Computed values

1. amorphous InGaZnO$_{4}$, O atom (bonded to 1 In and 2 Ga; 3.05 Å from the defect) at an O vacancy (charge +2; the missing O was bonded to 1 In, 1 Ga and 2 Zn; nearest metals Ga at 2.0 Å, Zn at 2.1 Å, Zn at 2.2 Å, In at 2.4 Å and Ga at 3.5 Å): DFT (r2SCAN) (remark: not checked against measurements; a learned potential made the glass; without the cell's charged background, about 0.2 eV higher per unit of positive charge; with the core hole its sign may differ) initial-state contribution to the O 1s binding energy shift from the average over O atoms in the defect-free film 0.28 eV, change in the atom's initial-state O 1s binding energy on introducing the defect 0.27 eV
2. amorphous In-Ga-Zn-O (In:Ga:Zn = 5:1:3), O atom (bonded to 1 In, 1 Ga and 1 Zn; to 1 In, 1 Ga and 2 Zn without the defect; 3.15 Å from the defect) at an O vacancy (charge +2; the missing O was bonded to 2 In and 2 Zn; nearest metals Zn at 2.3 Å, In at 2.6 Å, Zn at 2.8 Å, In at 2.8 Å and Ga at 3.1 Å): DFT (r2SCAN) (remark: not checked against measurements; a learned potential made the glass; includes a lasting rearrangement of the glass; without the cell's charged background, about 0.2 eV higher per unit of positive charge; with the core hole its sign may differ) initial-state contribution to the O 1s binding energy shift from the average over O atoms in the defect-free film 0.35 eV, change in the atom's initial-state O 1s binding energy on introducing the defect -0.29 eV
3. amorphous In-Ga-Zn-O (In:Ga:Zn = 3:1:2), O atom (neighbours In at 2.08 Å (which has 6 O), In at 2.14 Å (5 O), In at 2.15 Å (5 O), In at 2.63 Å (5 O); 2.65 Å from the defect) at an O vacancy (charge 0; the missing O was bonded to 3 In; nearest metals In at 1.8 Å, In at 1.8 Å, In at 2.1 Å, Ga at 3.6 Å and Zn at 3.7 Å): DFT (r2SCAN) (remark: not checked against measurements; a learned potential made the glass; with the core hole its sign may differ) initial-state contribution to the O 1s binding energy shift from the average over O atoms in the defect-free film 0.31 eV, change in the atom's initial-state O 1s binding energy on introducing the defect 0.30 eV